formula & symmetry & theory & remark & result \\
\hline
P-6m2 MoP(0001) on I41/amd TiO2(112) & - & r²SCAN+rVV10 & this method failed a lab check: work of separation & work of separation 1.94 J/m² \\
ZnSnP$_{2}$(101) on AgCoO$_{2}$(10$\bar{1}$0) & - & r²SCAN+rVV10 & - & work of separation 1.01 J/m²; shortest distance across the interface 1.96 angstrom; interface dipole barrier -0.350 eV \\
P6/mmm NbB2(10-11) on Pbca PdSe2(001) & - & r²SCAN+rVV10 with HSE06 band edges & this method failed a lab check: a barrier's change between two metals on one substrate & Schottky barrier to the valence band 0.224 eV \\
Al$_{x}$Ga$_{1-x}$N (x = 0.125)/In$_{x}$Al$_{1-x}$N (x = 0.0625) interface, strained to GaN (0001) & - & HSE06 + SOC & - & barrier height for electrons going from the first layer to the second layer 0.826 eV; theoretical energy gap of the first layer 3.47 eV; theoretical energy gap of the second layer 4.72 eV \\
As(0001) on Cu$_{2}$HgGeS$_{4}$(110) & - & r²SCAN+rVV10 & this method failed a lab check: work of separation & work of separation 0.355 J/m² \\
Fm-3m GeTe(111) on F-43m GaAs(111)A, fit 4 & - & r²SCAN+rVV10 & - & work of separation 0.926 J/m²; shortest distance across the interface 2.46 angstrom; interface dipole barrier 0.403 eV \\
tetragonal ZrO$_{2}$(101)/HfS$_{2}$(0001) heterointerface & - & r²SCAN+rVV10 with HSE06 band edges & - & barrier height for holes going from the film to the substrate -0.769 eV; barrier height for electrons going from the substrate to the film 3.08 eV \\
Fm-3m Au(110) on Fm-3m Cs2PtCl6(110) & - & r²SCAN+rVV10 & this method failed a lab check: work of separation & work of separation 0.411 J/m² \\
Ta(110)/LaVO$_{4}$(010) & - & r²SCAN+rVV10 with HSE06 band edges & this method failed a lab check: a barrier's change between two metals on one substrate & Schottky barrier to the conduction band 0.641 eV; Schottky barrier to the valence band 4.48 eV \\
CuPd(110) coating on PbWO$_{4}$(101) (scheelite type) & - & r²SCAN+rVV10 with HSE06 band edges & - & Schottky barrier to the conduction band 2.29 eV \\
P21/c Co2Al9(001) on Fm-3m TiC(100) & - & r²SCAN+rVV10 & - & work of separation 2.78 J/m²; shortest distance across the interface 2.00 angstrom; contact potential difference Φ(film) − Φ(substrate) -0.485 eV \\
PdSe$_{2}$O$_{5}$ & #15 & r²SCAN+rVV10 & - & shear modulus μ 18 GPa; Young's modulus 45 GPa \\
La$_{2}$O$_{2}$S(01$\bar{1}$1)/KCl(100) heterointerface & - & r²SCAN+rVV10 with HSE06 band edges & - & barrier height for holes going from the film to the substrate 1.95 eV; barrier height for electrons going from the substrate to the film -0.561 eV \\
In$_{0.125}$Ga$_{0.875}$As$_{0.5}$P$_{0.5}$/AlAs interface, strained to GaAs (001) & - & HSE06 + SOC & - & barrier height for electrons going from the first layer to the second layer -0.0435 eV; barrier height for holes going from the first layer to the second layer 0.407 eV; theoretical energy gap of the first layer 1.61 eV; theoretical energy gap of the second layer 1.97 eV \\
P-3m1 SrMg2Sb2(10-11) on Pnma CaTiO3(001) & - & r²SCAN+rVV10 & - & work of separation 0.812 J/m²; shortest distance across the interface 1.98 angstrom; interface dipole barrier 0.368 eV \\
Na(110) on Fe(110) & - & r²SCAN+rVV10 & - & work of separation 1.53 J/m²; shortest distance across the interface 2.83 angstrom; contact potential difference Φ(film) − Φ(substrate) -2.16 eV \\
R-3m KPrTe2(10-14) on Fd-3m Si(110) & - & r²SCAN+rVV10 & - & work of separation 0.748 J/m²; shortest distance across the interface 2.58 angstrom; interface dipole barrier -0.927 eV \\
SrCl$_{2}$(111)/Mg$_{2}$NF(100) heterointerface & - & r²SCAN+rVV10 with HSE06 band edges & - & barrier height for holes going from the film to the substrate -2.68 eV; barrier height for electrons going from the substrate to the film 0.292 eV \\
Cs$_{2}$O(10$\bar{1}$4) on CaSc$_{2}$O$_{4}$(100) & - & r²SCAN+rVV10 & - & work of separation 0.937 J/m²; shortest distance across the interface 1.96 angstrom; interface dipole barrier -1.60 eV \\
monolayer InSe on Cd(0001) & - & r²SCAN+rVV10 with HSE06 band edges & this method failed a lab check: a barrier's change between two contacts, against spectra & Schottky barrier to the conduction band 0.0419 eV; Schottky barrier to the valence band 2.37 eV \\
monolayer PtTe2 on PdTe2 & - & r²SCAN+rVV10 & - & unrelaxed W$_{sep}$ 0.435 J/m²; interlayer distance 2.86 angstrom; work function Φ of the contact 4.83 eV; change in vacuum level upon adsorption of the 2D material -0.318 eV \\
Ni(001) coating on In$_{2}$O$_{3}$(11$\bar{2}$0) (corundum structure) & - & r²SCAN+rVV10 & - & interfacial distance 1.29 angstrom \\
hexagonal BN(0001) on SrAgP(0001) & - & r²SCAN+rVV10 & - & work of separation 0.378 J/m²; shortest distance across the interface 3.06 angstrom; interface dipole barrier -0.0333 eV \\
CaO(100) on Ta$_{2}$O$_{5}$(100) & - & r²SCAN+rVV10 & - & work of separation 1.05 J/m²; shortest distance across the interface 1.97 angstrom; interface dipole barrier -2.63 eV \\